Calculated properties

TiMoC2 (R-3m), dilute Br solute | DFT (r2SCAN) | heat of solution of Br on C's site: 2.78 eV | heat of solution of Br on C's site at saturation: 4.16 eV | change of volume by one atom of Br on C's site: 17.2 Å³